Calculated properties

| Compound | Symmetry | Functional | Shear modulus [GPa] | Young's modulus [GPa] |
|---|---|---|---|---|
| CaGe2O5 | Pbam | DFT-r2SCAN | 92 | 234 |